First-principles data

[PBEsol] Ba2MgF6 [I4/mmm], +1.5% biaxial strain in the (001) plane, other dimensions held (remark: without LO-TO splitting): highest optical phonon frequency at Γ = 534 cm-1
[DSH] Na2InGaH4 [Amm2], +0.8% uniaxial strain along [001]: calculated band-gap energy = 1.88 eV
[HISS+SOC] CaTaO3 (calcium tantalum oxide) [P4/mbm, tetragonal]: N(E) within ~0.4 eV of EF = 0.208 states/eV per atom
[HSE06] TaMo6 [R-3m], -2% biaxial strain in the (0001) plane: atomic volume = 15.4 A^3/atom
[HSE06] intermetallic CaMgZn2In [I-4m2, tetragonal], on the lattice of CaMgZn2Al (remark: without LO-TO splitting): highest optical phonon frequency at Γ = 252 cm-1
[OFR2] Ta2TiMoSi4 [Pmm2]: atomic volume = 15.2 A^3/atom
[HSE06] intermetallic MoCoPt2 [Cmcm, orthorhombic] (remark: doubtful): formation enthalpy = -0.31 eV per atom
[r2SCAN+rVV10] PtSSe [C2/m]: lowest ω_opt(Γ) (< 0 if imaginary) = 100.3 cm-1